Computed values

With GGA-PBEsol, we obtain for CsGaBr4 (1 0 0) (space group Pnma, #62) (6.1 Å slab) a theoretical smallest direct gap of 3.804 eV.

Calculations on the (11-20) surface of Li2Nb2Se3S (space group P3m1) (6.9 Å film) with r2SCAN+D3(BJ)-ATM (remark: doubtful: the gap is so narrow that the bands may be crossed or inverted) yield a theoretical smallest direct gap of 0.220 eV.

Calculations on NbO2 (space group P21/c, #14) with vdW-DF3-opt1 (remark: doubtful: the gap is so narrow that the bands may be crossed or inverted) yield a theoretical smallest direct gap of 0.551 eV.

Calculations on a film with its surfaces parallel to the (010) planes of FrLi2As (film thickness ~14 Å, plane indexed on the ordered lattice, Ag replacing the outermost Li atoms) with HSE yield a theoretical smallest direct gap of 1.047 eV.

Calculations on Ba2CdP2 (space group Cmc21) with r²SCAN yield a theoretical smallest direct gap of 1.045 eV.

Calculations on Ba2OHI (space group C2/m, #12) with HSE yield a theoretical smallest direct gap of 4.594 eV.

With HISS, we obtain for Ge2STe (space group Pmc21, #26) a theoretical smallest direct gap of 1.255 eV and a hole mass (harmonic mean over directions) of 0.566 m_e.

With HSEsol, we obtain for an atomically thin sheet of Bi2Sb4SeTe8 (space group C2/m, #12) (number of layers: 1) a theoretical smallest direct gap of 1.309 eV and a hole mass (harmonic mean over directions) of 0.405 m_e.

With HSEsol, we obtain for CuGa2AsSe2 (space group Cmc21, #36) a theoretical smallest direct gap of 0.829 eV.

With PBEsol+D3(BJ), we obtain for Ag2TeI6 (space group P-31m, #162) a theoretical smallest direct gap of 1.258 eV.

With HSE06+D3, we obtain for a sheet of AgGaP2S6 (space group C2) (2 layers) a theoretical smallest direct gap of 2.610 eV.

Calculations on NiAs-type BaO (space group P63/mmc) with HISS yield a theoretical smallest direct gap of 4.467 eV. In experiments on BaO (NaCl type, Fm-3m), the smallest direct gap is 3.98 eV (single crystal, 2 K, direct gap at X point).

With HSE12s, we obtain for an atomically thin sheet of PbCN2 (space group Pnma, #62) (number of layers: 1) a theoretical smallest direct gap of 3.203 eV.

With HSE06+D3, we obtain for InGa5Se5S (space group Cm, #8) a theoretical smallest direct gap of 1.857 eV.

Calculations on CsBH4 (1 1 0) (space group F-43m, #216) (12.8 Å slab) with HSE yield a theoretical smallest direct gap of 6.191 eV.

Calculations on BaGeOsO6 (space group P312, #149) with vdW-DF3-opt1 (remark: doubtful: the gap is so narrow that the bands may be crossed or inverted) yield a theoretical smallest direct gap of 0.178 eV.

Calculations on Ga3Al2P5 (1 0 0) (space group C2, #5) (12.9 Å slab) with HISS yield a theoretical smallest direct gap of 2.224 eV.

Calculations on PdSnSe4 (space group C2/m) with HISS yield a theoretical smallest direct gap of 1.158 eV and a hole mass (harmonic mean over directions) of 0.286 m_e.

Calculations on InSbSnS (space group R3m) with r2SCAN+rVV10 (remark: doubtful: the gap is so narrow that the bands may be crossed or inverted) yield a theoretical smallest direct gap of 0.680 eV.

With HSE12s+SOC, we obtain for RbLiHgF6 (11-20) (space group P312, #149) (10.8 Å slab) a theoretical smallest direct gap of 0.836 eV.

Calculations on a film with its surfaces parallel to the (001) planes of CaTiF6 (roughly 8 Å in thickness, outermost F sites occupied by Br) with HSE yield a theoretical smallest direct gap of 4.063 eV.

Calculations on Na2PdH6 (1 1 1) (space group Fm-3m, #225) (16.7 Å slab) with HSE12s yield a theoretical smallest direct gap of 4.172 eV.

Calculations on Ga3TeSeS (space group Cm, #8) with LDA yield a theoretical smallest direct gap of 0.697 eV.

With HSE, we obtain for ZnO (space group R3m, #160) a theoretical smallest direct gap of 2.459 eV. Experimentally, ZnO (wurtzite, P63mc) has a band gap of 3.4 eV (300 K).